Calculations on a surface Hf atom (bonded to 6 O; 1.7 Å below the adsorbate-free surface's top heavy atom) beside intact adsorbed hexafluoroacetylacetone (enol) on aminated m-HfO2(001) (3.8 μ-NH2 nm⁻², 3.8 μ-OH nm⁻²) (at a coverage of 0.95/nm²) with r2SCAN+rVV10 (remark: the surface is metastable, as it has a lower form; at best metastable, as a reacted form is lower; a bond of the surface opens) yield a d_min(Hf–O) of 1.99 Å and a maximum Hf–O bond length of 2.21 Å.